Computed values

compound & space group & system & method & remark & result \\
\hline
Fe3Sb & Pmmn & - & r²SCAN & - & mass per unit volume 7.08 g cm⁻³; decomposition energy (negative if stable) 114 meV/atom; cohesive energy E$_{c}$ 4.02 eV per atom; D(E$_{F}$) 0.51 per eV per atom \\
scandium gallium rhodium oxide ScGa$_{2}$RhO$_{6}$ & P2$_{1}$/m & (100) slab & r²SCAN & - & surface energy γ 0.69 J m-2 \\
zinc platinum oxide ZnPt$_{2}$O$_{3}$ & I-4m2 & - & r²SCAN, at 300 K with vibrations & - & r2SCAN volume at room temperature including vibrational effects 12.65 Å³ per atom \\
S2 Sb1 & C2/m & - & AMSET without the carriers' screening of phonons (r²SCAN's bands fitted to HSE06's, with spin-orbit coupling) & - & POP share of the total electron scattering rate at 900 K (pure crystal) 94 %; AMSET n-type PF_best/PF_worst at 900 K and the optimal doping for the best axis 10.8; maximum n-type power factor along the best axis at 900 K (AMSET) 13.6 μW/(cm K²); σ (AMSET, n$_{e}$ = 10¹⁹ cm⁻³, T = 900 K) 11 S/cm; electron mobility at n = 10¹⁹ cm⁻³ and 900 K (AMSET) 7 cm²/Vs \\
tantalum iron arsenide TaFeAs & F-43m & (331) slab, nonmagnetic calculation & r²SCAN & may be polar & surface energy γ 2.47 J m-2 \\
Pd-Au compound Pd$_{2}$Au$_{3}$ & C2/c & - & r²SCAN & - & volume per atom 16.4 Å³ per atom \\
Ge2 In1 P1 (010) & Pmn2$_{1}$ & - & r²SCAN+rVV10 & - & surface energy γ 0.84 J m-2 \\
V2SiAs & P-6m2 & - & r²SCAN & - & Fermi velocity (RMS average) 2.29 10⁵ m/s \\
Ag2 Ca1 O12 Sc2 Si1 V2 & I4$_{1}$/acd & - & r²SCAN & - & magnetic moment 0.00 μB per atom \\
lithium palladium hydride LiPdH$_{3}$ & R-3c & - & r²SCAN & - & elastic shear modulus 35 GPa; elastic modulus (E) 90 GPa \\
yttrium beryllium silicide YBeSi & P6$_{3}$/mmc & (10-14) slab & PBEsol & - & surface energy γ 1.63 J m-2 \\
In1 Mg2 P1 Se2 & P3m1 & - & r²SCAN+rVV10 & - & magnetic moment 0.00 μB per atom \\